Calculated properties

We ran DD-PBE0 on HSE06 geometries on Li on Ga's site next to Mn on Ga's site in wurtzite GaN (P63mc) (charge +1, spin 1/2, about Cs symmetry, nucleus: Ga with 4 N at 1.93 to 2.02 Å, 3.2 Å from the atom with the most spin, mean of 2 alike) (remark: the ground state is unsure; may not be the lowest state of this charge; may be spin-contaminated) and found that its quadrupole coupling eQVzz/h of ⁶⁹Ga is 21.5 MHz and its net spin on the atom (in its Voronoi cell) is 0.008 electrons.